DFT results

compound; case; method; Q_Bader(La), mean [e]; Q_Bader(Hf), mean [e]; Q_Bader(O), mean [e]
non-polar orthorhombic (Pbcn) HfO2 with La on 12.5% of the cation sites and compensating vacancies on 3.12% of the O sites, with the dopants clustered on neighbouring sites; unstrained Hf₂₈La₄O₆₂ supercell; r²SCAN+rVV10; 2.12; 2.73; -1.37